Simulation summary

RPBE gives the (010) surface of CoAuSe4 [P21/c] (6.0 Å film) a work function φ of 4.88 eV.

r²SCAN+rVV10 predicts that Mo4Se3Te5 [Pm, #6] has a density of states N(E) averaged over approximately EF ± 0.4 eV of 0.286 states/eV per atom.

rSCAN predicts that HfWO5 [Pm] (remark: doubtful: it includes the strain energy of another functional's geometry) has a ΔHf of -2.84 eV atom⁻¹.

DFT (PBEsol) gives the (100) surface of FeCoNi [C2/m] (6.0 Å film) a work function φ of 5.10 eV.

DFT (r2SCAN) gives a (11-20)-oriented surface of In2PSb [P3m1, #156] (thickness t = 4.4 Å) a calculated lowest direct band-gap energy E_dir of 1.876 eV.

DFT (PBEsol) gives Hf5C2N3 [R-3m] a density of states N(E) averaged over approximately EF ± 0.2 eV of 0.222 states/eV per atom.

DFT-LDA predicts that HfSnS4 [Imma, #74] has an average volume per atom of 22.2 Å^3/atom.

DFT (PBEsol) gives VPtNi [Imm2, #44] a ΔHf of -0.46 eV atom⁻¹.

PBE+D3(BJ) gives Bi2Sb4Se3Te6 [C2/m, #12] an average volume per atom of 30.2 Å^3/atom.

DFT (r2SCAN) gives Ge3SiO8 [C2, #5] an a-axis length of 7.045 Å, a length of lattice vector b of 7.040 Å and a c-axis length of 7.025 Å.

hybrid DFT (HSE06) gives a (001)-oriented surface of InGaS3 [C2/m, #12] (thickness t = 14.0 Å) an ionization potential (IP) of 6.23 eV.

DFT (PBEsol) predicts that ZrTi2C [P63/mmc, #194] has a ΔHf of -0.50 eV atom⁻¹.

hybrid DFT (HSE06) predicts that a (11-20)-oriented surface of SrCeO3 [P3m1, #156] (thickness t = 5.7 Å) has an ionization potential (IP) of 5.09 eV.

r²SCAN+D3(BJ) gives KNa2Cl3 [Immm, #71] a polycrystalline shear wave velocity of 2.565 km s⁻¹ and a Debye temperature from elastic constants of 292.2 K.

DFT (PBE) gives a (001)-oriented surface of Ta6Mo [C2/m, #12] (thickness t = 14.5 Å) a density of states N(E) averaged over approximately EF ± 0.2 eV of 1.063 states/eV per atom.

PBE0@PBE predicts that a (010)-oriented surface of BeZn2S2Se [Imm2, #44] (thickness t = 5.6 Å) has an ionization potential (IP) of 6.76 eV.